Computed values

aminated (001) surface of monoclinic HfO2 with 3.8 bridging NH2 and 3.8 bridging OH groups per nm², O atom (in C5HF6O2; bonded to C, and to Hf of the surface) of reacted hexafluoroacetylacetone (enol) (split into C5HF6O2 (on Hf) and H (on O)), θ = 0.95 nm⁻² | HSE06 ΔSCF on r2SCAN+rVV10 geometries (remark: its lab check passed, but had no case like this; the surface is metastable, as it has a lower form; other products may be lower) | O 1s binding energy (referenced to the vacuum level of the adsorbate-free surface, calibrated to one measured line): 536.32 eV | binding energy offset of the oxygen 1s photoemission peak from the substrate's own peak: 1.62 eV